{"compound": "intermetallic RuAl", "space_group": "Pm-3m", "system": "K diffusing by the vacancy mechanism, Ru sublattice, paired with V_Ru, rich limits at the elemental references or the onset of spontaneous vacancy formation, other compounds not considered", "method": "optB86b-vdW on r2SCAN geometries", "remark": "the same calculation in r2SCAN missed its lab check; may not be converged with the cell's size; an upper bound; diffusion in real samples may be far faster", "diffusion activation energy at the equilibrium vacancy concentration under Ru-rich conditions [eV]": 3.45, "diffusion activation energy at the equilibrium vacancy concentration under Al-rich conditions [eV]": 2.19}
{"compound": "amorphous indium gallium oxide with an atomic In:Ga ratio of 1:2", "system": "O atom (neighbours Ga at 1.83 Å (which has 4 O), Ga at 1.86 Å (4 O), Ga at 1.94 Å (3 O); 3.0 Å from the defect) at an O vacancy (charge 0; the missing O was bonded to 1 In and 2 Ga; nearest metals Ga at 1.6 Å, Ga at 1.7 Å, In at 2.2 Å, In at 3.3 Å and Ga at 3.5 Å), 1 eV broadening, energies calibrated against the measured ZnO peak", "method": "r2SCAN with a full core hole", "remark": "not checked against measurements; a learned potential made the glass", "peak absorption cross section at the oxygen K edge (1st peak out of 2) [Mb]": 1.25, "O K-edge XAS intensity at the top of peak 2 of 2 (as a cross section) [Mb]": 0.42}
{"compound": "4H-CSi", "system": "vanadium substitutional on Si paired with a Sc substitutional on Si, 4H polytype, charge 0, on the Si site with 4 C at 1.88 to 1.89 Å and the Si site with 4 C at 1.89 to 1.90 Å, atom: Sc with 4 C at 2.10 to 2.15 Å, part of the defect", "method": "PBEsol ΔSCF on r2SCAN geometries", "remark": "such values missed their lab check, which had only other elements", "Sc 2p binding energy minus that of scandium substituting for silicon in charge state -1 [eV]": 0.64}
{"compound": "a-InGaZnO (In:Ga:Zn = 1:4:1)", "system": "O atom (bonded to 3 Ga; 2.80 Å from the defect) at an O vacancy holding one H (charge +1; as H on metal; the missing O was bonded to 3 Ga; nearest metals Ga at 1.8 Å, Ga at 2.0 Å, Ga at 2.5 Å, Ga at 3.4 Å and In at 3.6 Å)", "method": "r²SCAN", "remark": "not checked against measurements; a learned potential made the glass; without the cell's charged background, about 0.2 eV higher per unit of positive charge; with the core hole its sign may differ", "O 1s BE shift (initial state only) vs. mean O BE of the defect-free film [eV]": 0.38, "defect-induced initial-state shift in the O 1s binding energy of the same atom [eV]": 0.20}
{"compound": "freestanding Hf0.5Zr0.5O2 membrane with (011) faces and 4 cation layers, derived from the polar oIII polymorph (Pca2_1)", "system": "c as the polar axis, Hf layers alternating with Zr layers, 37 Å² surface cell with 3 H2O added to each side and 1 H⁺ removed from the positive side and placed on the negative side", "method": "LDA on r2SCAN+rVV10 geometries", "remark": "not checked against measurements", "specific surface energy (mean of both faces, relative to the crystal and free H2O at 0 K) [J m-2]": -0.5, "E − E_ref (ref.: bulk monoclinic P21/c with isolated H2O at 0 K) [meV per cation]": -273.0}
{"compound": "all-amorphous Al2O3-on-InGaZnO4 stack", "system": "added N atom (bonded to 1 N at 1.56 Å, 2 Al at 1.90 to 2.02 Å and 1 Zn at 2.15 Å; 1.1 Å into the amorphous Al2O3 from the interface) at an O vacancy with 2 N in place of 2 O beside it (charge +2; 0.6 Å into the amorphous Al2O3 from the interface) in a stack", "method": "HSE06 ΔSCF", "remark": "atoms' shifts narrowly missed their lab check; one small model of the interface; includes a wider rearrangement of the stack; an unsure alignment; atoms move off their sites", "core-level N 1s binding energy (on a scale that puts the mean O 1s line of the amorphous Al2O3 at 531 eV, calibrated to one measured line of each element) [eV]": 398.05}
{"compound": "α-quartz GeO2", "system": "H interstitial (H_i), q = +1, point group C1", "method": "RPBE at r2SCAN's lattice", "H-O bond distance at the defect site [angstrom]": 0.998, "d(H···O) from the defect H to the closest acceptor it faces [angstrom]": 1.999}
{"compound": "aqueous reaction with reactants SiF(OH)2(CH3) and NH2OH and products CH4 and SiF(OH)2(ONH2)", "system": "non-ionized species at 1 mol·L⁻¹ in pure water, solvent not modeled explicitly", "method": "DLPNO-CCSD(T)/CBS//B3LYP-D4 plus ωB97M-V/SMD solvation", "remark": "checked against only a few measurements", "change in Gibbs energy on reaction at 25 °C [kJ mol⁻¹]": -81.9}
{"compound": "zinc-blende InP", "space_group": "F-43m", "system": "P on In's site next to a vacancy of In, charge 0, spin 1/2, about Cs symmetry, nucleus: P with 4 In at 2.56 to 2.58 Å, 4.07 Å from the atom with the most spin, mean of 2 alike", "method": "DD-PBE0 on HSE06 geometries", "remark": "a lower, rearranged state exists; the isotropic part lacks core polarization", "isotropic ³¹P hyperfine coupling constant [MHz]": 29.4, "dipolar ³¹P hyperfine coupling T (A∥ = A_iso + 2T) [MHz]": 16.2}
{"compound": "gaseous Pt(CO)2(SMe2)", "system": "name: dicarbonyl(dimethyl sulfide)platinum", "method": "G0W0@ωB97X-D3(BJ)//ωB97X-D3(BJ)", "remark": "not checked against measurements", "binding energy of occupied level 13, counted from the highest, with levels of like energy grouped [eV]": 16.0, "binding energy of occupied level 14, counted from the highest, with levels of like energy grouped [eV]": 16.0, "binding energy of occupied level 15, counted from the highest, with levels of like energy grouped [eV]": 16.3, "binding energy of occupied level 16, counted from the highest, with levels of like energy grouped [eV]": 18.4, "binding energy of occupied level 17, counted from the highest, with levels of like energy grouped [eV]": 18.7, "binding energy of occupied level 18, counted from the highest, with levels of like energy grouped [eV]": 20.5}
{"compound": "Si-O bond rupture in Si(OH)F2-OH by HF accompanied by HCl in aqueous solution", "system": "3 additional explicit water molecules, 1 M preassociated etchant, associative pathway", "method": "LC-ωPBE-D3(BJ)/SMD//B3LYP-D4", "remark": "this method missed its lab check; the change with temperature is unreliable", "common logarithm of the transition-state theory (TST) rate per bond per second with 1 molar pre-associated etchant at 80 °C": 4.7}
{"compound": "Li on Zr's site in amorphous ZrB2", "system": "mean over sites", "method": "PBEsol on r2SCAN geometries", "remark": "not checked against measurements; a learned potential made the glass", "substitution energy relative to bulk Li and bulk Zr [eV]": 1.91}